First-principles data

r2SCAN meta-GGA predicts that a Li dopant on a Zr site in Pb2ZrTiO6 (PZT 50/50) (space group R3m) has a d_min(Li–O), q = -1 of 1.88 Å, a Li dopant offset from the lattice site at q = -1 of 0.30 Å, a d_min(Li–O), q = -3 of 1.98 Å and a Li dopant offset from the lattice site at q = -3 of 0.04 Å.